First-principles data

- amorphous InGaZnO₄, Zn atom (with a share of the trapped electrons; neighbours O at 2.02, 2.05 and 2.08 Å; nearest metal Ga at 2.50 Å; 1.48 Å from the defect) at an O vacancy (charge 0; the missing O was bonded to 1 Ga and 2 Zn; nearest metals Ga at 1.5 Å, Zn at 1.5 Å, Zn at 2.2 Å, Ga at 3.2 Å and Ga at 3.6 Å): LAK ΔSCF on r2SCAN geometries (remark: not checked against measurements; a learned potential made the glass) core-level Zn 2p binding-energy shift (relative to its element's mean in the defect-free film) 0.03 eV